Computed values

compound & method & remark & ΔE_rxn (species adsorbed separately) [eV] \\
\hline
BHOC(CH3)(CHC(CH3)(O))(a) → BOC(CH3)(CHC(CH3)(O))(a) + H(a) on ruthenium(10-15) & r²SCAN+rVV10//rev-vdW-DF2 & not checked against measurements & -0.50 \\